crystal & symmetry & case & theory & result \\
\hline
monoclinic YAgSe$_{2}$ & #12 & -1.5% (100) biaxial strain & SCAN+rVV10 & directionally averaged hole effective mass (harmonic mean) 0.378 m₀ \\
tetragonal YRu$_{4}$Si$_{6}$ & #121 & uniaxially strained by -3% along [110] & TM & density of electronic states g(E) within roughly 0.4 eV on either side of the Fermi level 0.359 states/eV per atom \\